Computed values

Crystal, Symmetry, Method, Remark, Heat of formation [eV per atom]
trigonal TaNbN2, "P-3m1, #164", MACE-MPA-0 (machine-learned potential), -, -1.02
monoclinic AlScO3, "Cm, #8", DFT (PBE), doubtful: it includes the strain energy of another functional's geometry, -3.14
trigonal GeZn2O3, "P3m1, #156", DFT (LDA), doubtful: it includes the strain energy of another functional's geometry, -1.34
rhombohedral CdAlInO4, "R3m, #160", r²SCAN+D3(BJ)-ATM, -, -2.15
tetragonal VTi2Hf2N5, "I4/mmm, #139", DFT (PBEsol), -, -1.77
orthorhombic Ni3CoSi8, "Cmmm, #65", rev-vdW-DF2, doubtful: it includes the strain energy of another functional's geometry, -0.39
tetragonal ScLaO3, "I4/mcm, #140", MACE-MPA-0 (machine-learned potential), -, -3.64
ScNbS3, R-3, DFT (PBE), -, -1.45